First-principles data

Calculations on hafnium osmium silicide (HfOsSi) (#189) with LAK (remark: not checked against measurements; the lattice has imaginary phonons at 295 K in one or more functionals) yield a spin-summed Fermi surface area of 20.7 Å⁻², an average Fermi velocity of 5.77 ×10⁵ m/s and a g(E_F), electronic density of states per atom at the Fermi level of 0.395 states/(eV atom).
With RPBE + transition-state theory with a kT/h prefactor, we obtain for a Si dangling bond (backed by two Si and one O) near the interface of SiO2 on Si(001) (1.2 Å into the Si from interface 1, total charge 0, reaction: Si• + HF → Si-F + H) (remark: one path at one site in one model; the released atom ends up bonded, not free; more than one step, with one saddle converged; not checked against measurements) a common logarithm of the forward rate coefficient in s⁻¹, with zero-point correction, at 125 °C of 6.1, a common logarithm of the forward rate coefficient in s⁻¹, with zero-point correction, at 400 °C of 9.1, a log10(k_reverse [s⁻¹]) at 125 °C, incl. ZPE of -7.9 and a log10(k_reverse [s⁻¹]) at 400 °C, incl. ZPE of 0.8.
Calculations on an erbium-on-silicon substitution in ordered Ge0.25Si0.75 (#115) (ordered alloy, Wyckoff position 2g with 2 Si and 2 Ge neighbors at an average distance of 2.38 Å) with DD-RSH-CAM yield a nearest-neighbour Er–Ge distance, charge state +1 of 2.69 Å, a displacement of Er from the lattice site in charge state +1 of 0.93 Å, a nearest-neighbour Er–Si distance, charge state 0 of 2.64 Å, a displacement of Er from the lattice site in charge state 0 of 1.45 Å, a nearest-neighbour Er–Si distance, charge state -1 of 2.80 Å and a displacement of Er from the lattice site in charge state -1 of 0.93 Å.
With RPBE ΔSCF on r2SCAN+rVV10 geometries, we obtain for a C atom (in CO; bonded to O, and to 2 W of the surface) of reacted CoCp(CO)2 (split into C6H5CoO (on W) and CO (on W)) on adsorbate-free W(110) (coverage 0.88 × 10¹⁴ cm⁻²) (remark: its lab check passed, but had no case like this; other products may be lower) a C 1s core-electron binding energy (CEBE) from E_F on a scale anchored to one measured line of 285.07 eV.
With r2SCAN-D4//PBE0-D3(BJ), we obtain for the gas-phase reaction SnCl3(OEt) → SnCl3 + OEt (remark: not checked against measurements) a bond-breaking enthalpy at 298 K of 275.4 kJ/mol.
With transition-state theory on r2SCAN-D4//PBE0-D3(BJ), we obtain for the gas-phase reaction SiH3(NSi2H6) + HF → SiH2F(NSi2H6) + H2 (NSi2H6: disilylamido) (remark: not checked against measurements; the barrier from the reactants' complex may be much higher) a base-10 logarithm of the per-molecule reaction rate in s⁻¹ at 200 °C and p(co-reactant) = 100 Pa of -7.0, a base-10 logarithm of the per-molecule reaction rate in s⁻¹ at 300 °C and p(co-reactant) = 100 Pa of -5.3 and a base-10 logarithm of the per-molecule reaction rate in s⁻¹ at 400 °C and p(co-reactant) = 100 Pa of -4.1.
Calculations on the etch step *CoCl + *Cl → CoCl2(g) (the Co is an adatom, and takes Cl from the terrace) on Co(0001) with a terrace Cl coverage of 7.1 nm⁻² (A = 0.84 nm² per surface cell) with r2SCAN+rVV10 (remark: the open-shell product is less sure) yield a ZPVE correction to the reaction energy to the isolated products of -0.03 eV.
Calculations on Ir(Me-amd)(CO) adsorbed on Ir(111) (Me-amd: N,N'-dimethylacetamidinate) with RPBE//rev-vdW-DF2 (remark: the same calculation in rev-vdW-DF2 missed its lab check) yield a formation energy relative to Ir(s), CH4(g), NH3(g), H2O(g) and H2(g) of 7.42 eV.